At the r2SCAN on r2SCAN+rVV10 geometries level, a surface Ru atom (bonded to O and 9 Ru, and to Ti of the adsorbate; 1.2 Å below the adsorbate-free surface's top heavy atom) beside reacted TiI4 (split into ITi (on O and Ru) and 3 × I (on Ru)) on O(2×2)/Ru(0001) surface with hcp-site O at 1/4 ML coverage (θ = 0.99 nm⁻²) (remark: other products may be lower) shows a ground-state Bader charge of Ru of 0.00 e and a QTAIM charge of Ru in the presence of the core hole, including the hole's charge of -0.28 e.